rutile HfO2 | HSE06@PBE | computed VBM–CBM gap 5.82 eV; vs measured: HfO2 (phase not stated): band gap 5.5 eV (bulk)
V5W4Cr in P4/mmm, (110) surface, 6.4 Å film | r2SCAN | computed VBM–CBM gap 0.00 eV
LaFeSi3 (100) surface in I4mm, t_film = 6.2 Å | PBEsol | computed VBM–CBM gap 0.00 eV
Ca2NH in Fd-3m | HSE12s | computed VBM–CBM gap 2.41 eV
Sr2PtSn6 (0001) surface in P-3m1, t_film = 18.0 Å | r²SCAN+SOC | computed VBM–CBM gap 0.00 eV
Zr2NiP2 (11-20) surface in P6_3/mmc, t_film = 3.7 Å | N12 | computed VBM–CBM gap 0.00 eV
Ni4TiSi3 in Cmm2 | HSE03 | computed VBM–CBM gap 0.00 eV
NbMoSi (001) surface in Pnma, t_film = 8.0 Å | HSE06 | computed VBM–CBM gap 0.00 eV